Mo₂NdO₇ [Pnma, orthorhombic] by DFT (r2SCAN) (remark: 4f moments left out) => magnetic moment 0.00 μB/atom
GaSi₂Sb [P4̄2m, tetragonal] by r2SCAN+rVV10 => formation energy -0.02 eV/atom
half-Heusler PtLuSb [F4̄3m, cubic] by G0W0@HSE06 with spin-orbit coupling => inversion energy by G0W0 (negative if inverted) 0.27 eV, margin of the class by G0W0 0.27 eV
La₂O₈N₄ [C2/m, monoclinic] by r2SCAN+U => formation energy -1.63 eV/atom